Simulation summary

* CGeSc2Y [P4/mmm, No. 123]: r²SCAN field gradient Vzz (Y) -21.9 ×10²¹ V/m², field gradient's asymmetry (Y) 0.00, field gradient Vzz (Sc) -13.4 ×10²¹ V/m², field gradient's asymmetry (Sc) 0.00, quadrupole coupling size (Sc) 71.1 MHz, highest NQR line (Sc) 15.2 MHz